Computed values

| formula | space group | theory | remark | ΔE_mix vs. P-31c ZrSn₂Se₆ and P-31c ZrMo₂Se₆ [meV per atom] |
|---|---|---|---|---|
| MoSnZrSe₆ | P-31c | optB88-vdW | doubtful: it includes the strain energy of another functional's geometry | -2.202 |